Simulation summary

Si0.5Ge0.5(001)/SiO2 interface with Si0.5Ge0.5 pseudomorphically strained to Si, Si dangling bond (backed by two Si and one Ge, a centre of the Pb family) near the interface, 0.9 Å into the Si0.5Ge0.5 from interface 1, total charge +1, reaction: Si-H + H in a bond of the channel → bare Si + H2 / hybrid DFT (HSE06) (remark: one path at one site in one model; this method missed its lab check) / forward barrier 1.34 eV / reverse barrier 0.75 eV / reaction energy (final less initial state) 0.60 eV
activated complex through which ZrCl4 and Si2H6 exchange ligands in the gas phase to form ZrHCl3 and SiH3SiH2Cl, on the singlet potential energy surface / ωB97X-D3(BJ) / Si-Cl distance (forming bond) 2.28 Å / Si-Cl Mayer bond order (forming bond) 0.71
Si•(Si₂O) dangling bond near the SiO2/Si0.75Ge0.25(001) interface with the Si0.75Ge0.25 held to the Si in-plane lattice, 0.7 Å into the Si0.75Ge0.25 from interface 2, total charge 0, reaction: Si-H + HF → Si-F + H2 / RPBE (remark: one path at one site in one model; an end point may not be fully relaxed; the products have a lower arrangement; not checked against measurements) / energy of the final state relative to the neutral passivated site alone and HF in the gas 0.48 eV
H-terminated Si(111) (one H per top-layer Si atom), C atom (in C5H3F6O2; bonded to 3 F and C; one of 2 alike) of reacted hexafluoroacetylacetone (enol) (turned into C5H3F6O2 (with H from the slab, on Si)), areal coverage of 0.87 per square nanometer / HSE06 ΔSCF on r²SCAN+rVV10 geometries (remark: not checked against measurements; other products may be lower; less sure, as electrons probably drifted into a level that the hole pulls down) / core-level C 1s binding-energy shift (relative to C bonded to 3 F and C in gaseous Hhfac, 1.34, 1.34, 1.34 and 1.52 Å from its heavy neighbours) -2.07 eV
bare MgO(100), O atom (bonded to C; O-C 1.15 Å) of intact adsorbed W(CO)6, coverage 0.71 per nm² / r²SCAN ΔSCF on r²SCAN+rVV10 geometries (remark: its lab check passed, but had no case like this) / core-level O 1s binding energy (from the vacuum level of the adsorbate-free surface, calibrated to one measured line) 537.21 eV / core-level O 1s binding-energy shift (relative to the substrate's own line) 3.34 eV / initial-state part of the O 1s shift (relative to the substrate's own line) 3.50 eV / final-state (screening) part of the O 1s shift (relative to the substrate's own line) -0.16 eV
gas-phase dissociation CHF2CF2CH2F⁻ (in loosely held pieces) → CH2FCF2⁻ (as loosely held pieces) + CHF2, parent molecule: 1,1,2,2,3-pentafluoropropane / ωB97M-V//ωB97X-D3(BJ) (remark: not checked against measurements; the ion is at best metastable) / dissociation energy at 0 K 1.76 eV
an isolated pair of neutral Ar and Lu atoms, lowest electronic state found, spin-unrestricted / scalar-relativistic r²SCAN / net number of unpaired spins (0.3 Å apart) 1 / net number of unpaired spins (0.35 Å apart) 1 / net number of unpaired spins (0.4 Å apart) 1 / net number of unpaired spins (0.45 Å apart) 1 / net number of unpaired spins (0.5 Å apart) 1 / net number of unpaired spins (0.6 Å apart) 1
α-GaN, hydrogen in an interstitial position next to a vacancy on the gallium sublattice, charge +1, spin 3/2, about Cs symmetry, nucleus: N with 3 Ga at 1.94 to 1.95 Å, with the most spin, mean of 3 alike / DD-PBE0 on HSE06 geometries (remark: a state with opposed spins is lower; the ground state is unsure) / isotropic ¹⁴N hyperfine coupling a 9.78 MHz / axial ¹⁴N hyperfine coupling b (A∥ = a + 2b) 12.7 MHz / quadrupole coupling eQVzz/h of ¹⁴N 4.40 MHz / net spin on the atom (in its Voronoi cell) 0.837 electrons